## Fr2MnFe(CN)6 [Fm-3m]
r2SCAN results
effective density of valence states at 300 K: 1.5e+21 per cm³
distance to the next valence band of its spin: 0.00 eV
distance to the valence top of the other spin: 0.78 eV